Computed values

r2SCAN shifted to the HSE06 gap gives monoclinic NaAs in #14 a theoretical absorption edge offset above Eg of 0.07 eV, a photon energy hν at the 10 per micron onset of direct absorption of 1.78 eV, an absorption coefficient at 589 nm from direct transitions of 17 per μm and an ideal PCE at 0.5 μm absorber thickness (direct transitions only) of 30.1 %.

r2SCAN+rVV10 shifted to the HSE06 gap predicts that tetragonal Ga₂BiTe₄ in #87 has a theoretical absorption edge offset above Eg of 0.44 eV, a photon energy hν at the 10 per micron onset of direct absorption of 1.47 eV, an absorption coefficient at 589 nm from direct transitions of 9.1 per μm and an ideal PCE at 0.5 μm absorber thickness (direct transitions only) of 17.0 %.

r2SCAN+U shifted to the HSE06 gap gives monoclinic URb₃I₂Br₆ in #12 a theoretical absorption edge offset above Eg of 0.05 eV, a photon energy hν at the 10 per micron onset of direct absorption of 1.61 eV, an absorption coefficient at 589 nm from direct transitions of 12 per μm and an ideal PCE at 0.5 μm absorber thickness (direct transitions only) of 26.6 %.

r2SCAN+U shifted to the HSE06 gap predicts that monoclinic Fe₂VO₄ (vanadium ferrite) in #12 has a theoretical absorption edge offset above Eg of 0.89 eV, a photon energy hν at the 10 per micron onset of direct absorption of 2.48 eV, an absorption coefficient at 589 nm from direct transitions of 0.00 per μm and an ideal PCE at 0.5 μm absorber thickness (direct transitions only) of 8.6 %.